{"formula": "an isolated pair of neutral Be and Ga atoms", "case": "lowest electronic state found, head-on collision, by centre-of-mass energy", "xc": "scalar-relativistic Hartree-Fock", "remark": "not checked against measurements", "distance of closest approach (at 1 eV) [Å]": 1.847, "distance of closest approach (at 3 eV) [Å]": 1.590, "distance of closest approach (at 10 eV) [Å]": 1.280, "distance of closest approach (at 30 eV) [Å]": 0.972, "distance of closest approach (at 100 eV) [Å]": 0.694, "distance of closest approach (at 300 eV) [Å]": 0.4938}